Computed values

crystal  case  functional  remark  result
Ca_Zn at the 180° (21-30) domain wall in wurtzite ZnO  IDB*-type boundary kinked every 2½ cells, advancing by displacement of its kinks, defect in the 0 charge state, 89 Å² of wall per defect  LDA on r2SCAN+rVV10 geometries  not checked against measurements  defect binding energy at the domain wall, where positive values favor binding 0.099 eV; abs(ΔE) between the two domains 0.001 eV
Mg_Ga–Hf_Ga complex at a (21-30)-oriented 180° domain wall in wurtzite-phase GaN  IDB* model, kink interval 2½ cells, step mechanism: kink motion, charge: 0, sites: (0.333, 0.667, 0) and (-0.667, -0.333, 0) in nonpolar parent cell coordinates, wall area per defect: 87 Å²  PBEsol on r2SCAN+rVV10 geometries  not checked against measurements  defect binding energy at the domain wall, where positive values favor binding 0.128 eV; abs(ΔE) between the two domains 0.000 eV
Gd_Al at the 180° (10-10) domain wall in wurtzite AlN  IDB* zigzag wall, q = 0, 185 Å² of wall per defect  HSE06 on r2SCAN+rVV10 geometries  not checked against measurements  defect binding energy at the domain wall, where positive values favor binding 0.048 eV; abs(ΔE) between the two domains 0.000 eV
an interstitial O at the 180° domain wall on (100) in polar orthorhombic (Pca21) HfO2  with the tetragonal pattern reversed and the polar layers in register, charge -2, defect at (0, 0, 0.5) of the non-polar parent's cell, one defect per 51 Å² of wall  PBEsol on r2SCAN+rVV10 geometries  not checked against measurements; the interstitial leaves its cage as the wall passes; the defect changes its form as the wall passes; a layer can be half reversed, so the wall's places are only nominal; the extra O can hold its layer partly reversed; the wall slides freely from some places; uncorrected for its images' field, which can attract the wall  defect binding energy at the domain wall, where positive values favor binding 0.371 eV